Calculated properties

| Crystal | Method | Remark | Adsorption energy difference between the foot of the step and the terrace (step minus terrace, negative if the step is favored) [eV] |
|---|---|---|---|
| single Fe adatom at a close-packed step on vicinal Ag(100) | PBEsol | the adatom is metastable, as it's lower once it enters or rearranges the surface | -0.381 |
| Zn/Ir(111) (single adatom, B step, triangular microfacet) | RPBE | - | -0.554 |
| single Ag adatom at a close-packed step on vicinal Ta(110) | r2SCAN+rVV10 | the program warned about an electronic state; the slab's magnetism may be an artefact | -0.279 |
| single chromium adatom at an A-type step, with its square microfacet, on Pt(111) | RPBE | - | -0.874 |